Task: estimate the r2SCAN+D3(BJ)-ATM result for the (010) N1 O3 Sc3 surface (space group P2$_1$/m, #11) (4.7 Å film).
Answer: calculated smallest direct gap 2.487 eV

Task: estimate the HSE12s result for the (001) V4 W5 surface (space group C2/m, #12) (6.5 Å film).
Answer: work function 3.50 eV

Task: estimate the DFT-PBEsol result for Ca2 Cl2 Te1 (space group P$\bar{3}$m1, #164) (remark: doubtful).
Answer: direction-averaged hole mass m$_h$ (harmonic mean) 0.584 m₀

Task: estimate the DFT-PBEsol result for the (010) Ba1 O2 Zn1 surface (space group Pna2$_1$, #33) (11.0 Å film).
Answer: surface energy γ 0.52 J m⁻²

Q: What does AM05 give for C4 Ta3 Zr1 (space group C2/m, #12)?
A: The near-Fermi-level density of states (DOS, window half-width ≈ 0.4 eV) is 0.299 states/eV per atom.

Task: estimate the r2SCAN+rVV10 result for a nanosheet of Hf3 Se8 Sn1 (space group P2/m, #10) (2 layers).
Answer: CBM depth below vacuum 5.82 eV

Q: What does SG4 give for the (100) Cl2 Li1 surface (space group P$\bar{1}$, #2) (7.0 Å film)?
A: The calculated bandgap is 3.01 eV.

Task: estimate the hybrid DFT (HSE06) result for a neutral Au-on-In antisite (site 1 of 2) in Zr4AuIn3 (space group P4/mmm) (32-atom cell, from the pure elements) (remark: doubtful: it includes the strain energy of another functional's geometry).
Answer: formation energy E$_f$ -0.04 eV